Simulation summary

HSE06 run on Co2NiGa (space group No. 216) finished: average volume per atom = 12 Å³/atom